Computed values

Ba5C2F2 in Cm by r²SCAN (remark: the magnetic order is undecided) -> maximum on-site magnetic moment 0.10 μB, saturation magnetisation μ_0M_s 0.01 T, spin polarization ratio at the Fermi energy (absolute value) 42 %
Y12MnCo4Pb in Immm by r²SCAN -> maximum on-site magnetic moment 4.16 μB, saturation magnetisation μ_0M_s 0.00 T, spin polarization ratio at the Fermi energy (absolute value) 0.00 %, energy of the lowest non-ferromagnetic order relative to the ferromagnetic state -5 meV per magnetic atom